* rhombohedral HfTi2V2N5 (space group R-3m, no. 166), -1.6% axial strain in the [0001] direction: DFT (r2SCAN) lattice parameter along the a axis 3.043 Å, unit-cell edge length c 35.73 Å, mass density 7.755 g/cm3, average nearest-neighbor distance 2.107 Å, distance from hafnium to the closest atom in its first coordination shell 2.170 Å, longest Hf bond length in the first coordination shell 2.170 Å